DFT results

Ag₂GaTi₃ (P4/mmm) was studied in DFT (PBEsol), where its atomic volume equals 15.9 Å^3/atom. Cs2PtCl2Br2 (Pmm2) was studied in PET-OMAD-S (machine-learned potential), where its softest optical mode frequency at q = 0 (negative if unstable) equals 49.83 cm⁻¹.